Simulation summary

Calculations on tetragonal silicon disulfide [#122] (-4.5% strain applied along the [001] axis) with PBEsol on HSE06 bands+SOC yield a directionally averaged electron mobility at 300 K of 115.8 cm²/(V s), an electron mobility parallel to the applied stress at 300 K of 150.6 cm²/(V s), a mean transverse electron mobility (⊥ to the loading axis, 300 K) of 98.43 cm²/(V s), a 300 K hole mobility μ_p, avg. over crystal directions of 24.60 cm²/(V s), a 300 K mobility of holes in the loading direction of 27.39 cm²/(V s) and a μ_p (⊥ stress, avg., 300 K) of 23.20 cm²/(V s). Calculations on SrZrO2Se [#99] with PBEsol on HSE06 bands+SOC yield a directionally averaged electron mobility at 300 K of 47.05 cm²/(V s), a μ_e in the basal plane at 300 K of 15.02 cm²/(V s) and an electron mobility along the c axis at 300 K of 111.1 cm²/(V s).